With r²SCAN+rVV10, we obtain for SiCl4 on an initially clean (110) surface of RuAl (coverage 1.00 × 10¹⁴ cm⁻², molecular state) (remark: this method missed its lab check; at best metastable, as a reacted form is lower in r2SCAN+rVV10) a binding energy to the surface (negative if bound) of -0.87 eV.
Calculations on BF3 adsorbed on the fluorinated m-HfO2(-111) surface with a surface F density of 18.3 nm⁻² (coverage 0.76 × 10¹⁴ cm⁻², molecular state) with RPBE-D3//r²SCAN+rVV10 (remark: not checked against measurements; the surface is metastable, as it has a lower form; a bond of the surface opens) yield a binding energy to the surface (negative if bound) of 0.00 eV.
With RPBE-D3//r²SCAN+rVV10, we obtain for H2S adsorbed on zinc-blende ZnS(110), with one H2S for each top Zn, a third of them split into SH and H (coverage 0.82 × 10¹⁴ cm⁻², molecular state) (remark: not checked against measurements) a binding energy to the surface (negative if bound) of -0.30 eV.
Calculations on TaF5 adsorbed on hydroxylated monoclinic ZrO2(-111), with 4.5 bridging OH per nm² (coverage 0.75 per nm², intact) with r²SCAN+rVV10 (remark: not checked against measurements; counts from the monomer, though the vapour can be largely dimers; a bond of the surface opens) yield a binding energy to the surface (negative if bound) of -3.76 eV.
Calculations on dicobalt hexacarbonyl tert-butylacetylene adsorbed on a free sheet of graphene (coverage 0.77 × 10¹⁴ cm⁻², molecular state) with r²SCAN+rVV10 (remark: not checked against measurements) yield a binding energy to the surface (negative if bound) of -0.75 eV.
With RPA+rSE@PBEsol//r²SCAN+rVV10, we obtain for HfCl4/Si(111):OH, with each top-layer Si bonded to a single OH (coverage 0.87 × 10¹⁴ cm⁻², molecular state) (remark: not checked against measurements; an idealized termination) a binding energy to the surface (negative if bound) of -1.29 eV.
With ωB97M-V//r²SCAN+rVV10, we obtain for H2O adsorbed on hydroxylated α-Al2O3(1-102), with 4.1 terminal OH and 4.1 bridging OH per nm² (coverage 0.82 per nm², intact) (remark: not checked against measurements) a binding energy to the surface (negative if bound) of -2.01 eV.
Calculations on TiCl4 adsorbed on the hydroxylated (110) surface of rutile SnO2 carrying 4.7 terminal and 4.7 bridging OH per nm² (coverage 0.78 × 10¹⁴ cm⁻², molecular state) with RPA@PBEsol//r²SCAN+rVV10 (remark: not checked against measurements; depends on the slab's thickness) yield a binding energy to the surface (negative if bound) of -0.82 eV.
Calculations on Al(Me-amd)(CH3)2 adsorbed on Ru(10-11) (Me-amd: N,N'-dimethylacetamidinate) with r²SCAN+rVV10//rev-vdW-DF2 (remark: the same calculation in rev-vdW-DF2 missed its lab check; some starts fell apart, so it may be short-lived) yield a ΔE_ads (negative for stable adsorption) of -3.62 eV and a formation energy ΔEf with respect to solid aluminum and gaseous CH4, NH3 and H2 of 1.64 eV.
With HSE06-D3//r²SCAN+rVV10, we obtain for HfCp(NMe2)3 adsorbed on fluorinated wurtzite ZnO(10-10), with 11.9 F per nm² (coverage 0.50 × 10¹⁴ cm⁻², molecular state) (remark: not checked against measurements; the surface is metastable, as it has a lower form; a bond of the surface opens) a binding energy to the surface (negative if bound) of -2.41 eV.
Calculations on the CF3COOH/α-MoO3(010) adsorption system, bare surface (coverage 0.77 × 10¹⁴ cm⁻², molecular state) with HSE06-D3//r²SCAN+rVV10 (remark: not checked against measurements) yield a binding energy to the surface (negative if bound) of -0.40 eV.
With ωB97M-V//r²SCAN+rVV10, we obtain for BuOH adsorbed on amorphous Si3N4 with 4.3 NH2 and 4.3 NH per nm² (coverage 0.86 × 10¹⁴ cm⁻², molecular state) (remark: not checked against measurements; one small patch, and a learned potential made the glass; the surface is metastable, as it has a lower form) a binding energy to the surface (negative if bound) of -1.03 eV.
Calculations on BuNH2 adsorbed on amorphous SiO2 with 4.1 Si-CH3 per nm² (coverage 0.69 × 10¹⁴ cm⁻², molecular state) with ωB97M-V//r²SCAN+rVV10 (remark: not checked against measurements; one small patch, and a learned potential made the glass) yield a binding energy to the surface (negative if bound) of -0.67 eV.
Calculations on Hf(NMe2)4 adsorbed on bare Ge(100), with buckled dimers (p(2×2)) (coverage 0.78 × 10¹⁴ cm⁻², molecular state) with r²SCAN+rVV10 (remark: this method missed its lab check) yield a binding energy to the surface (negative if bound) of -2.94 eV.
With rev-vdW-DF2//r²SCAN+rVV10, we obtain for HfCl4 on a suspended single layer of WS2 (coverage 0.72 × 10¹⁴ cm⁻², molecular state) (remark: not checked against measurements) a binding energy to the surface (negative if bound) of -0.41 eV.
Calculations on SiMe2(NMe2)2 adsorbed on bare Cu2O(111) (coverage 0.81 × 10¹⁴ cm⁻², molecular state) with HSE06-D3//r²SCAN+rVV10 (remark: not checked against measurements; the surface is metastable, as it has a lower form) yield a binding energy to the surface (negative if bound) of -1.99 eV.